Computed values

We ran r2SCAN+rVV10 on rescaled r2SCAN geometries on a neutral V vacancy in V2AlC (space group P63/mmc) (removed V referred to the pure element) (remark: not checked against measurements) and found that its formation energy is 3.87 eV.
When a neutral iridium vacancy (VIr) in IrSi (space group Pnma) (Δμ_Ir = 0 relative to the pure element) is calculated with PBEsol on rescaled r2SCAN geometries (remark: not checked against measurements), the formation energy is 1.81 eV.
We ran r2SCAN+rVV10 on rescaled r2SCAN geometries on a neutral monovacancy (VRe) in Re (space group P63/mmc) (remark: not checked against measurements) and found that its formation energy is 3.37 eV.
We ran r2SCAN on a neutral rhodium vacancy (VRh) in RhSi (space group Pnma) (Δμ_Rh = 0 relative to the pure element) (remark: not checked against measurements) and found that its formation energy is 2.95 eV.
We ran r2SCAN on a neutral N vacancy in TaN (space group P-62m) (removed N referred to the pure element) (remark: not checked against measurements) and found that its formation energy is 3.72 eV.
We ran RPBE on rescaled r2SCAN geometries on a neutral Ti vacancy in Ti5Si3 (space group P63/mcm) (the lowest of the inequivalent Ti sites, removed Ti referred to the pure element) (remark: not checked against measurements) and found that its formation energy is 2.66 eV.
We ran r2SCAN on a neutral W vacancy in W (space group Pm-3n) (the lowest of the inequivalent W sites) (remark: not checked against measurements) and found that its formation energy is 3.78 eV. When W (Im-3m) is measured, the vacancy formation energy is 4 eV (positron annihilation).
We ran RPBE on rescaled r2SCAN geometries on a neutral iridium vacancy (VIr) in AlIr (space group Pm-3m) (Δμ_Ir = 0 relative to the pure element) (remark: not checked against measurements; the real crystal is probably full of vacancies, unlike this ideal one) and found that its formation energy is 0.59 eV.
When a neutral carbon vacancy (VC) in CHf (space group Fm-3m) (Δμ_C = 0 relative to the pure element) is calculated with r2SCAN+rVV10 on rescaled r2SCAN geometries (remark: not checked against measurements), the formation energy is 1.54 eV.
When a neutral iridium vacancy (VIr) in IrO2 (space group P42/mnm) (Δμ_Ir = 0 relative to the pure element) is calculated with PBEsol on rescaled r2SCAN geometries (remark: not checked against measurements), the formation energy is 3.05 eV.
When a neutral aluminum vacancy (VAl) in Al3Nb (space group I4/mmm) (minimum over inequivalent Al sites, μ_Al from pure Al) is calculated with PBEsol on rescaled r2SCAN geometries (remark: not checked against measurements), the formation energy is 2.31 eV.
We ran RPBE on rescaled r2SCAN geometries on a neutral carbon vacancy (VC) in CW (space group P-6m2) (Δμ_C = 0 relative to the pure element) (remark: not checked against measurements) and found that its formation energy is 2.36 eV.
When a neutral silicon vacancy (VSi) in Ni2Si (space group Pnma) (Δμ_Si = 0 relative to the pure element) is calculated with PBEsol on rescaled r2SCAN geometries (remark: not checked against measurements), the formation energy is 2.38 eV.
When a neutral Co vacancy in Co (space group P63/mmc) (ferromagnetic) is calculated with RPBE (remark: not checked against measurements), the formation energy is 1.80 eV. When Co (fcc, Fm-3m) is measured, the vacancy formation energy is 1.25 eV (polycrystal, 833 to 1333 K, inferred from quenched-in internal friction, attribution to single vacancies uncertain, quenching).
When a neutral Fe vacancy in Fe (space group Im-3m) (ferromagnetic) is calculated with r2SCAN on rescaled RPBE geometries (remark: not checked against measurements; this functional tends to overestimate metals' moments), the formation energy is 2.07 eV. In experiments on Fe (α, Im-3m), the vacancy formation energy is 1.6 eV (ferromagnetic).
We ran PBEsol on rescaled r2SCAN geometries on a neutral Ta vacancy in TaB2 (space group P6/mmm) (removed Ta referred to the pure element) (remark: not checked against measurements; the real crystal is probably full of vacancies, unlike this ideal one) and found that its formation energy is 0.67 eV.
When a neutral Mo vacancy in Mo3Al (space group Pm-3n) (removed Mo referred to the pure element) is calculated with PBEsol on rescaled r2SCAN geometries (remark: not checked against measurements), the formation energy is 3.35 eV.
When a neutral Ru vacancy in Ru2Al3 (space group I4/mmm) (removed Ru referred to the pure element) is calculated with r2SCAN+rVV10 on rescaled r2SCAN geometries (remark: not checked against measurements), the formation energy is 2.72 eV.
When a neutral Al vacancy in TiAl3 (space group I4/mmm) (the lowest of the inequivalent Al sites, removed Al referred to the pure element) is calculated with PBEsol on rescaled r2SCAN geometries (remark: not checked against measurements), the formation energy is 2.56 eV.
When a neutral aluminum vacancy (VAl) in AlRu (space group Pm-3m) (after reconstruction, one Ru atom transferred from its own sublattice to the Al sublattice, pure aluminum as the reference for the removed Al) is calculated with RPBE on rescaled r2SCAN geometries (remark: not checked against measurements), the formation energy is 3.55 eV.
When a neutral tungsten vacancy (VW) in Si2W (space group I4/mmm) (Δμ_W = 0 relative to the pure element) is calculated with RPBE on rescaled r2SCAN geometries (remark: not checked against measurements; vacancy energies converge slowly with the cell's size in this crystal), the formation energy is 2.85 eV.
When a neutral titanium vacancy (VTi) in Si2Ti (space group Fddd) (Δμ_Ti = 0 relative to the pure element) is calculated with r2SCAN+rVV10 on rescaled r2SCAN geometries (remark: not checked against measurements), the formation energy is 4.26 eV.
We ran r2SCAN on a neutral nickel vacancy (VNi) in AlNi (space group Pm-3m) (Δμ_Ni = 0 relative to the pure element) (remark: not checked against measurements) and found that its formation energy is 1.12 eV.
When a neutral Si vacancy in TaSi2 (space group P6222) (removed Si referred to the pure element) is calculated with r2SCAN+rVV10 on rescaled r2SCAN geometries (remark: not checked against measurements), the formation energy is 2.07 eV.